DFT results

1. Y$_{2}$Si$_{2}$O$_{7}$ (amorphous), reaction Si-O + NH3 → Si-NH2 + H-O of one molecule with one Si-O bond, at one 1.61 Å bond chosen for a low-energy saddle point, where the Si under attack has 4 O neighbours and the leaving O has 1 Si and 2 Y, its other bonds lying at 120° and 130° to this one: transition-state theory on r2SCAN+rVV10 (remark: not checked against measurements; a learned potential made the glass; other bonds change too; includes the molecule's move from another atom, where it may react more easily; rough, as the saddle's unstable mode wasn't resolved; the attacked bond doesn't fully break; a higher saddle may lie on the way; no tunnelling or back reaction) log10 of the pre-exponential factor in s⁻¹ at 25 °C, including the zero-point contribution 13.4, log10 of the pre-exponential factor in s⁻¹ at 400 °C, including the zero-point contribution 13.0, log10 of the pre-exponential factor in s⁻¹ at 900 °C, including the zero-point contribution 12.9